DFT results

We ran PET-OMAD-S (machine-learned potential) on platinum incorporated on the palladium sublattice (PtPd) (next to 4 Cu, 4 Mg and 6 Pd) in Mg₄Pd₅Cu [P4/mmm] (1 in 20) and found that its ΔE_sub is -0.10 eV.

We ran DFT-r2SCAN on As substituting for Se (site 2 of 4) in Cd5Hg3S4Se4 [R3m] (1 in 12) and found that its ΔE_sub is 1.41 eV.

When tungsten incorporated on the plutonium sublattice (WPu) in PuRuB₄ [Cmmm] (1 in 4) is calculated with PET-OMat-S (machine-learned potential) (remark: not the ground state), the ΔE_sub is 3.85 eV.

When magnesium incorporated on the calcium sublattice (MgCa) in BaCaGe [Pnma] (1 in 8) is calculated with DFT-HSE06 (remark: doubtful: it includes the strain energy of another functional's geometry), the ΔE_sub is 0.38 eV.

When Se substituting for As (site 5 of 5) in GaAl5As5Sb [Pm] (1 in 20) is calculated with r2SCAN+D3(BJ), the ΔE_sub is 0.66 eV.

We ran DFT-r2SCAN on rubidium incorporated on the cesium sublattice (RbCs) (site 2 of 3) in Cs₃KS₂ [P4̄m2] (1 in 12) and found that its ΔE_sub is 0.06 eV.

When Al substituting for Zn in PbSn2ZnS4 [P1] (1 in 4) is calculated with DFT-PBEsol, the ΔE_sub is -0.29 eV.

We ran MACE-MPA-0 (machine-learned potential) on titanium incorporated on the cadmium sublattice (TiCd) in chalcopyrite CdGeP₂ (1 in 8) and found that its ΔE_sub is -0.39 eV.